- SnSi4Ge5 in R3m: r2SCAN N(E) within ~0.4 eV of EF 0.051 states/eV per atom
- W4Re3 in I4mm: PBEsol N(E) within ~0.4 eV of EF 0.755 states/eV per atom
- rhombohedral TiNbH4 in R-3m, no. 166, point defect Mn_Ti, on 1 of 4 sublattice sites: optB88-vdW N(E) within ~0.4 eV of EF 0.356 states/eV per atom, spin polarisation in the vicinity of the Fermi level -16.93 %, net magnetic moment of the simulation cell (spin only) 1.091 μB, maximum spin magnetic moment on a single atom 1.369 μB
- Al, (001)-oriented surface, 8.1 Å thick film: LDA (remark: doubtful: it includes the strain energy of another functional's geometry) surface energy per unit area 1.19 J m⁻²; vs observed: Al (Fm-3m): mean surface energy 1.08 J/m² (solid at melting point)
- Pt2Ga3, (0001) slab, ~10 Å thick, outermost Ga replaced by Ge: PBEsol workfunction 4.54 eV
- ZrTiO4 in I-4m2, (100) surface, 3.9 Å film: PET-MAD-S 1.6+D3(BJ) (machine-learned potential) surface energy per unit area 0.93 J m⁻²
- orthorhombic ordered CdS0.5Se0.5 in Pmc21, no. 26, (010)-oriented surface, 7.3 Å thick film: PBEsol+D3(BJ) (remark: doubtful: it includes the strain energy of another functional's geometry) surface energy per unit area 0.57 J m⁻²
- monoclinic Cu2Cd3Sn3O8 in C2, no. 5: r2SCAN+D3(BJ) calculated largest energy gap near the Fermi level 0.626 eV, calculated occupied-unoccupied gap 0.626 eV